First-principles data

- elementary step CH₃C(CH)CC(CH₂)CH₃* + * → CH₃C(CH)CC(CH)CH₃* + H* on Ru(101̄1): rev-vdW-DF2 C-H bond length in the transition state (breaking bond) 1.54 angstrom, magnitude of the TS imaginary frequency with the slab atoms held fixed 825 1/cm, q_Bader(ads) at the TS -0.92 e, ZPVE correction to the forward barrier height -0.14 eV